Calculated properties

At the LDA level, orthorhombic Br4 K1 Na1 Tl2 [Cmmm] shows an energy relative to the composition-weighted average of NaTl₃Br₄ and NaK₃Br₄ in their Cmmm forms of -0.476 meV atom⁻¹.